Computed values

With r²SCAN+rVV10, we obtain for Ba2HgCd2Bi3 [Cmcm] a ΔHf of -0.60 eV per atom.
Calculations on spinel ZnGa2O4 [Fd-3m] with r²SCAN yield a ΔHf of -2.01 eV per atom.
With r²SCAN+rVV10, we obtain for ordered W0.5Mo0.5O3 [Pc] a ΔHf of -2.20 eV per atom.
With HSE06+D3, we obtain for ordered Hg0.5Zn0.5I2 [P2_1/m] a ΔHf of -0.51 eV per atom.
Calculations on LiAlS2 [Pmc2_1] with r²SCAN yield a ΔHf of -1.47 eV per atom.
With r²SCAN+rVV10, we obtain for AuAlSe2 [P-4m2] a ΔHf of -0.50 eV per atom.
Calculations on GaSe [C2/m] with r²SCAN+D4 yield a ΔHf of -0.65 eV per atom. In experiments on GaSe (phase not stated), the formation enthalpy is -38 kcal/mol, or -0.824 eV/atom (298 K).
With r²SCAN+rVV10, we obtain for KTiNi5Te2 [P4/mmm] a ΔHf of -0.43 eV per atom.
With r²SCAN+rVV10, we obtain for ThAlH [Cmcm] a ΔHf of -0.54 eV per atom.
With r²SCAN, we obtain for Sc2RuIn [P4/mmm] a ΔHf of -0.66 eV per atom.
With r²SCAN, we obtain for SrMgBeSb2 [P3m1] a ΔHf of -0.60 eV per atom.
With r²SCAN, we obtain for HfMoSi [Pnma] a ΔHf of -0.74 eV per atom.